Calculated properties

[HSE06] orthorhombic RbFeS2 (Immm, no. 71), (010)-oriented surface, outermost layer S, subsurface Rb2Fe2S2, from the bulk band edges: valence band maximum below the vacuum level = 5.7 eV
[r2SCAN+rVV10] monoclinic KGdGeS4 (P2_1, no. 4), (10-1)-oriented surface, outermost layer Gd, subsurface S, from the bulk band edges: valence band maximum below the vacuum level = 5.5 eV
[HSE06] GaAlSb2 (I-42d), (001) surface, ending in half a plane of Sb over GaAl, from the bulk band edges: valence band maximum below the vacuum level = 5.1 eV
[r2SCAN+U] MnHfSb2O8 (Cmmm), (010) surface, ending in 2 O over MnHfSb2O4, from the bulk band edges: valence band maximum below the vacuum level = 6.4 eV